Q: What does HSE06-D3(BJ)//r2SCAN+rVV10 give for trimethylamine adsorbed on amorphous Si3N4 with 4.3 NH2 and 4.3 NH per nm² (1.16 nm² cell) (remark: not checked against measurements; one patch of a glass that a learned potential made; the slab has a lower form)?
A: The molecular ΔE_ads (negative for binding) is -0.62 eV.

Q: What does r2SCAN+rVV10 give for In-doped tetragonal (P42/nmc) HfO2 with In on 6.25% of cation sites and compensating vacancies on 1.56% of O sites (epitaxial constraint: polar phase (111), biaxial strain +2%, orientation of lowest energy for this phase, 1 SQS, Hf30In2O63) (remark: the tetragonal cell is distorted, and is tetragonal only on average)?
A: The average dynamical charge of In, Born (transverse) is 3.52 e, the average dynamical charge of Hf, Born (transverse) is 5.17 e and the average dynamical charge of O, Born (transverse) is -2.57 e.

Task: estimate the ωB97M-V//ωB97X-D3(BJ) result for the gas-phase protolysis Rh(CH2CHCH2)3 + HN(CH3)2 → Rh(CH2CHCH2)2(N(CH3)2) + CH3CHCH2 (remark: this method missed its lab check on activation energies; the saddle lies below the separated products).
Answer: activation enthalpy at 298 K relative to the separated reactants on the singlet surface 78.3 kJ/mol

Q: What does RPBE give for a C dangling bond (backed by three Si) near the interface of SiO2 on the polar faces of 4H-SiC (model 3) (0.7 Å into the 4H-SiC from interface 2, the C face, (000-1), of 4H-SiC against SiO2, total charge 0, reaction: C• + H2 → C-H + H) (remark: one path at one site in one model; the same calculation in HSE06 missed its lab check)?
A: The forward barrier height is 0.29 eV, the activation energy of the reverse reaction is 0.09 eV and the reaction energy is 0.20 eV.

Q: What does LAK on r2SCAN geometries give for an O atom (bonded to 1 In and 3 Zn; to 1 In and 2 Zn without the defect; 2.57 Å from the defect) at interstitial H (charge -1; as H on metal; nearest metals In at 1.8 Å, Ga at 2.7 Å, Zn at 2.9 Å, Ga at 2.9 Å and In at 2.9 Å) in a-InGaZnO4 (cooling rate 3 K/ps) (remark: such values missed their lab check; a learned potential made the glass; usually not the lowest form at this charge; includes a lasting rearrangement of the glass)?
A: The C_Q(¹⁷O) is -1.72 MHz.

Q: What does r2SCAN+rVV10 give for a substrate-free brookite-type TiO2 film ((100) orientation, 2 cation layers) (Miller indices referred to a 9.2 × 5.4 × 5.1 Å cell, clean surface) (remark: not checked against measurements; the film left that phase as it relaxed, and what it became depends on the search; the k-mesh can miss a band edge)?
A: The mean ionization potential (IP) of the top and bottom surfaces is 8.67 eV, the EA (average of both surfaces) is 4.71 eV and the calculated bandgap energy (counting any surface states) is 4.0 eV.

Q: What does r²SCAN give for W interstitial in a-W2C (initially placed in the largest voids and relaxed, averaged over sites) (remark: this method missed its lab check; a learned potential made the glass; the glass settled further at some sites; a lower path may be missing; some hops don't start from their lowest state; single hops understate the barrier to diffusion)?
A: The lowest barrier for a single hop is 1.95 eV and the solution energy at the saddle point of the lowest-barrier hop, relative to bulk W is 3.06 eV.

Task: estimate the r²SCAN result for a N interstitial defect in Cu2Al3 (space group P-3m1) (remark: not checked against measurements).
Answer: formation energy above that of the most favorable N site, at the Cu-rich extreme where the formation energy of a native defect falls to zero 0.65 eV, formation energy above that of the most favorable N site, at the Al-rich extreme where the formation energy of a native defect falls to zero 1.12 eV and formation energy relative to the most stable N site, at the midpoint of the chemical potential range 0.88 eV

Task: estimate the BEEF-vdW on rescaled rev-vdW-DF2 geometries result for interstitial N in the Al(111) subsurface (2.0 nitrogen atoms per nm², in the most stable of the sites lying up to 2.15 Å under the surface) (remark: the same calculation in rev-vdW-DF2 missed its lab check on pure metals).
Answer: energy of absorption per N atom from NH3 gas with release of 3/2 H2 gas (negative if exothermic) -0.04 eV and energy referenced to nitrogen adsorbed on the surface 0.18 eV

Task: estimate the optB88-vdW//r2SCAN+rVV10 result for (1,3-cyclohexadiene)(p-cymene)ruthenium adsorbed on methyl-terminated amorphous SiO2 with residual OH (2.8 Si-CH3 and 1.4 OH per nm²), a model of SiOCH (1.45 nm² surface unit cell) (remark: not checked against measurements; one patch of a glass that a learned potential made; the slab may have a lower form).
Answer: molecular ΔE_ads (negative for binding) -1.23 eV

Q: What does transition-state theory on r2SCAN+rVV10 give for the reaction [C6H5N]H* + GaMe3 → [C6H5N]GaMe2* + CH4 (GaMe3 = trimethylgallium) at a full inhibitor layer of aniline (bound by aniline → C6H6N* + ½ H2; 2.6 per nm²) on pristine Mo(110) (A = 1.54 nm², P = 10 Pa) (remark: not checked against measurements; with estimated vibrations)?
A: The activation energy of the reaction from the adsorbed state, from the local Arrhenius slope at 250 °C is 1.39 eV, the log10 of the frequency factor for reaction of the adsorbed molecule in s⁻¹ at 250 °C is 10.9, the log10 of the first-order rate constant for reaction of the adsorbed species, in s⁻¹, at 250 °C is -2.5, the log10 of the rate constant of the reverse reaction in s⁻¹ at 250 °C is -2.4 and the lg of the reactive collision probability at the surface at 250 °C is -12.8.

Task: estimate the r2SCAN+rVV10 result for the Al-terminated θ-CuAl2(110) / one sheet of graphene / Al-terminated θ-CuAl2(110) junction (stack given bottom to top, 1:4:1 coincidence cells, strain up to 1.3%, sequential in-plane rotations 28° then 28° of the close-packed rows relative to the layer below, sheet referenced to its zigzag rows) (remark: an idealized interface).
Answer: interlayer spacing (between the lower CuAl2 and the graphene) 3.19 Å, shortest Al-C distance (between the lower CuAl2 and the graphene) 3.18 Å and shortest Cu-C distance (between the lower CuAl2 and the graphene) 3.65 Å

Task: estimate the r2SCAN+rVV10 result for Mg-doped tetragonal (P42/nmc) ZrO2 with Mg on 3.12% of cation sites and compensating vacancies on 1.56% of O sites (epitaxial constraint: polar phase (111), biaxial strain 0%, orientation of lowest energy for this phase, 1 SQS, Zr31MgO63) (remark: not checked against measurements).
Answer: mean electronic dielectric constant 5.03

Q: What does optB88-vdW//rev-vdW-DF2 give for CH2CHCH2* → CH2CCH2* + H* on Ru(0001) (remark: the same calculation in rev-vdW-DF2 missed its lab check)?
A: The energy barrier for the surface reaction from the adsorbed initial state is 0.36 eV.

Q: What does ωB97M-V//PBE0-D3(BJ) give for gaseous NbBr?
A: The energy of the broken-symmetry triplet relative to the quintet is 57.5 kJ/mol.

Task: estimate the HSE06 result for oxygen vacancy in amorphous In–Ga–Zn–O (In:Ga:Zn = 3:1:1) (7 sites averaged, 2 In and 2 Zn around the O site, EF at the conduction band minimum, chemical potential referenced to ½O2) (remark: a learned potential made the glass; not checked against measurements).
Answer: ΔEf (charge +2) 2.70 eV

Q: What does r²SCAN give for a H interstitial defect in 2H-MoS2 (2H polytype, at the measured lattice, charge 0, Cs symmetry, local vibrational mode: the 2nd highest of 3, a bend or wag of H across its bond to S)?
A: The Δω_harm (³²S → ³⁴S, one S at 1.40 Å from the defect H atom) is -0.9 cm^-1.

Q: What does PBEsol ΔSCF on r2SCAN+rVV10 geometries give for a surface Pt atom (bonded to 9 Pt, and to C of the adsorbate; 0.2 Å above the adsorbate-free surface's top heavy atom; one of 3 alike) beside the adsorbed product of the step Ru(dmbd)(CO)3 → C9H9O3Ru* + H* (Ru(dmbd)(CO)3 dissociates at a C-H bond of one of the diene's methyls; dmbd = 2,3-dimethylbutadiene) on bare Pt(111) (coverage 0.94 per nm²) (remark: its lab check passed, but had no case like this; the program warned about the relaxation's electronic state; the product may have lower forms)?
A: The Pt 4f7/2 core-level binding energy relative to EF (calibrated against one experimental peak) is 71.53 eV and the Pt 4f7/2 binding energy shift relative to the substrate peak is 0.47 eV.

Q: What does ωB97M-V/SMD//B3LYP-D4 give for the aqueous cleavage of the Si-O bond of SiH-O at a corner of the cage Si4O6, whose other corners bear H (a cluster model of hydrogen silsesquioxane) by HF with H3O⁺ (associative route in 1 M pre-associated etchant with 3 extra explicit solvent waters) (remark: this method missed its lab check)?
A: The electronic energy ΔE of the prereaction complex referenced to the free reactants is -23.8 kJ/mol, the electronic energy of the first saddle point (Si–F bond making with H transfer) relative to the separated-reactant asymptote is -20.3 kJ/mol, the electronic energy of the intermediate adduct with respect to the isolated reactants is -32.3 kJ/mol, the Eel(TS2, Si–O breaking and 2 H transfers) − Eel(separated reactants) is -25.0 kJ/mol and the electronic energy of the product complex relative to the isolated reactants is -115.5 kJ/mol.

Task: estimate the r2SCAN+rVV10 result for a short-circuited TiN(001)/BaTiO3(001)/TiN(001) heterostructure with BaTiO3 in the tetragonal P4mm phase (17 cation planes thick, ending in TiO2, rock-salt TiN strained to fit the film, abrupt single-domain model, at the interface that the polarization points away from) (remark: not checked against measurements; the electrode is strained by up to 6.1%).
Answer: interfacial O–Ti contact density (O in the film, Ti in the electrode) 12.7 per nm², shortest contact distance between film O and electrode Ti atoms 2.03 Å, average length of interfacial contacts between O atoms of the film and Ti atoms of the electrode 2.03 Å, interfacial Ti–N contact density (Ti in the film, N in the electrode) 6.4 per nm², shortest contact distance between film Ti and electrode N atoms 2.15 Å and average length of interfacial contacts between Ti atoms of the film and N atoms of the electrode 2.15 Å

Task: estimate the PBEsol on rescaled r2SCAN geometries result for a free-standing 0.58 nm diameter [010] nanowire of IrSi (space group Pnma) (modeled as a periodic Ir3Si3 cell of 6 atoms) (remark: its moments gain little, and may vanish with more k-points).
Answer: N(EF) 0.601 states/(eV atom)

Task: estimate the HSE06 on r2SCAN geometries result for an O atom (bonded to 3 Ga; 2.80 Å from the defect) at interstitial H (charge +1; as a hydroxyl; nearest metals Ga at 2.5 Å, Ga at 2.7 Å, Ga at 2.8 Å, Ga at 2.8 Å and Ga at 2.8 Å) in Ga2O3 with an amorphous structure (remark: such values missed their lab check; a learned potential made the glass).
Answer: C_Q(¹⁷O) 5.80 MHz

Task: estimate the r2SCAN+rVV10 result for SiMe3Cl adsorbed on aminated monoclinic HfO2(001), with 3.8 bridging NH2 and 3.8 bridging OH per nm² (molecular adsorption, coverage 0.95 nm⁻²) (remark: the surface is metastable, as it has a lower form; at best metastable, as a reacted form is lower in r2SCAN+rVV10).
Answer: q_ads (Bader, net) -0.01 e and adsorption-induced change in vacuum level, ΔE_vac -0.43 eV

Task: estimate the r2SCAN+rVV10 result for a pseudomorphic Mo overlayer on Zn(0001) (3-layer film).
Answer: electronic work function (EWF) 5.57 eV, nearest-neighbour distance between first-layer atoms and substrate Zn atoms 2.81 Å, net Bader charge per atom of the first layer 0.05 e, top-layer spin magnetic moment per atom (Hirshfeld, absolute value) 0.00 Bohr magnetons and d-band center of the top layer relative to the Fermi level -0.09 eV